According to DFT-HSE06, a gallium-on-aluminum substitution in Al$_{4}$Sb$_{3}$As (space group P$\bar{4}$3m, No. 215) (an ordered alloy) has a sole stable charge state of 0.00 e.
At the r²SCAN+rVV10 with HSE06 band edges level, a boron-on-aluminum substitution in GaAlSb$_{2}$ (space group P$\bar{4}$m2, No. 115) (an ordered alloy) shows a sole stable charge state of 0.00 e.